{"compound": "MgHg3SeTe3", "space_group": "R3m", "system": "(11-20) surface, 11.3 Å film", "method": "HSE06", "EA [eV]": 4.29}
{"compound": "Ag4TeO4S", "space_group": "P213", "system": "Se substituting for S, 1 in 4", "method": "r²SCAN", "substitutional energy [eV]": 3.23}